- titanium interstitial in amorphous WSi2, initially placed in the largest voids and relaxed, averaged over sites: r2SCAN (remark: this method missed its lab check; a learned potential made the glass; single hops understate the barrier to diffusion) saddle-point energy of the lowest-barrier hop relative to bulk Ti 0.12 eV
- cubic Y2O3, Al_Y–Ge_Y center, charge -1, on the Y site with 6 O at 2.25 to 2.33 Å and the Y site with 6 O at 2.28 Å, atom: Al with 4 O at 1.80 to 1.89 Å, part of the defect: r2SCAN ground-state Bader charge of Al 2.48 e